Computed values

Compound, Space group, Case, Functional, Remark, Result
α-cristobalite SiO₂(101) surface with 4.9 single silanols/nm², -, "etch step (*O)SiF3 + CF2(g) → SiF3-CF2-*O (CF2 inserting into the Si-O back bond; once the site has reacted with 2 HF), 1.63 nm² cell", HSE06-D3(BJ)//r²SCAN+rVV10 with a ωB97M-V cluster correction, not checked against measurements, adsorption energy before reaction (negative if bound) -0.33 eV; reaction energy (from the separated reactants to the product) -0.57 eV
bare W(110), -, "reaction Hf(OtBu)4 → Hf(OtBu)3* + OtBu* (Hf(OtBu)4 = tetrakis(tert-butoxo)hafnium) at a full inhibitor layer of ethanol (bound by EtOH → C2H5O* + ½ H2; 6.7 per nm²), 1.48 nm² cell", rev-vdW-DF2//r²SCAN+rVV10, "not checked against measurements; from a constrained structure, not a true saddle", "transition-state energy (relative to the separated reactants) 6.67 eV; activation barrier (from the adsorbed state) 7.37 eV; shift of the transition-state energy by the inhibitor (inhibited less uninhibited surface, each at its best site) 8.91 eV"
missing Si atom close to the Si₃N₄/Si(001) heterointerface, -, "3.8 Å into the Si from interface 2, at a site bonded to 4 Si", HSE06, one site in one model; one charge is only metastable; includes a wider rearrangement of the stack; this method missed its lab check, vertical level above valence band of Si (charge -1 to -2) 1.38 eV; relaxation energy after the vertical transition (charge -1 to -2) 0.11 eV; vertical level above valence band of Si (charge -2 to -1) 1.11 eV; relaxation energy after the vertical transition (charge -2 to -1) 0.16 eV; mass-weighted displacement ΔQ between the charge states (-1/-2) 1.6 amu^½ Å
monoclinic IGZO, "P2/m, #10", "silicon–vacancy defect pair (Si_Ga–V_In), Ga and Zn ordered in rows, charge -1, spin 1/2, on the In site with 6 O at a mean 2.19 Å, about C1 symmetry, nucleus: In with 6 O at 2.09 to 2.25 Å, 2.24 Å from the atom with the most spin", PBEsol on HSE06 geometries, the isotropic part lacks core polarization, isotropic ¹¹⁵In hyperfine coupling a -80.7 MHz; axial ¹¹⁵In hyperfine coupling b (A∥ = a + 2b) -1.73 MHz
diamond cubic Si, Fd-3m, "interstitial Cr, charge +1, spin 5/2, about Td symmetry, nucleus: Si with 4 Si at 2.33 to 2.35 Å, 4.8 Å from the atom with the most spin, mean of 4 alike", HSE06, the isotropic part lacks core polarization, isotropic ²⁹Si hyperfine coupling a -3.37 MHz; axial ²⁹Si hyperfine coupling b (A∥ = a + 2b) -0.21 MHz
SrPdSi, P213, r2SCAN structure, PBEsol + Boltzmann transport with a constant mean free path, the same calculation in r2SCAN missed its lab check, apparent carrier density from the size of the mean Hall coefficient at 295 K 0.550 ×10²² cm⁻³; Hall mobility at 295 K per nm of mean free path 2.75 cm²/(V s)
bare Cu(111), -, "reaction Zr(NMe2)4 → C8H23N4Zr* + H* (by C-H scission; Zr(NMe2)4 = tetrakis(dimethylamido)zirconium) at a full inhibitor layer of acetic acid (bound by AcOH → C2H3O2* + ½ H2; 6.7 per nm²), 1.48 nm² cell", optB88-vdW//r²SCAN+rVV10, "not checked against measurements; the inhibitors move aside, over an unknown barrier", reaction energy (from the separated reactants to the adsorbed products) -0.44 eV
[Ru(SO₄)(H₂O)₅]⁺/⁰ couple in water, -, "ligand, in any protonation state: sulfate", r²SCAN-D4/SMD//B3LYP-D4 with no outer waters and a literature proton hydration energy, the same calculation in ωB97M-V/SMD missed its lab check; the method's mean absolute error on like measurements is 0.26 V; a structure keeps a stray imaginary mode, standard reduction potential vs SHE -0.10 V